formula  space group  system  functional  remark  result
tetragonal Hf2FeIn  P4/mmm, #123  -  r2SCAN  -  ΔHf -0.12 eV per atom
triclinic SiAsS  P-1, #2  -  MACE-MPA-0+D3(BJ) (machine-learned potential)  -  bulk modulus K 19 GPa
Bi2Sb4Se3Te6  P1  S substituting for Se (next to 1 Bi and 5 Sb), 1 in 6  optB88-vdW  doubtful: it includes the strain energy of another functional's geometry  substitutional energy -0.15 eV
orthorhombic LuVO3  Pnma, #62  -  OFR2  doubtful: it includes the strain energy of another functional's geometry  ΔHf -3.07 eV per atom
monoclinic Y2ZrO5  C2/c, #15  V_Y^0 defect, supercell size: 32 atoms  WC  -  net μ_spin per cell 3 μ_B; maximum spin magnetic moment on a single atom 0.800 μ_B
tetragonal La2Ir4InAs3  P-4m2, #115  He_i^0 defect, supercell size: 30 atoms  r2SCAN  -  maximum host-atom displacement 0.319 Å
tetragonal ScHfN2  P4/mmm, #123  (110) surface plane, 9.0-Å-thick slab  HSE06  -  density of electronic states g(E) within roughly 0.2 eV on either side of the Fermi level 0.150 states/eV per atom
tetragonal NbPt9Ga2  P4/mmm, #123  Ge_Ga defect, 1 out of 4  r2SCAN  -  a 3.952 Å; unit-cell parameter c 11.76 Å; average distance from the dopant site to its 12 nearest neighbors 2.806 Å; relative change in volume per atom 0.661 %